DFT results

With r²SCAN, we obtain for Mg6Sb3As [R-3m] a heat of formation of -0.4 eV atom⁻¹.

With PBE, we obtain for orthorhombic W₃O₅S₄ [Amm2, no. 38] (remark: doubtful: it includes the strain energy of another functional's geometry) a heat of formation of -1.2 eV atom⁻¹.